Calculated properties

tetragonal Co2Be intermetallic (I4/mmm, No. 139), (100) face by DFT (r2SCAN) => surface energy 2.7 J/m2